Compound	Space group	Case	Method	Result
(11-20)-oriented CdHg3S2Te2 surface	R3m, #160	8.7 Å film	GGA-PBEsol	calculated bandgap 0.82 eV
SrYSe2F	P4/nmm	(100) surface, 6.1 Å film	GGA-PBEsol	nearest-neighbor distance averaged over all atoms 2.563 Å; vertical distance between the film's topmost and bottommost nuclei 5.417 Å; minimum distance between any two atoms 2.280 Å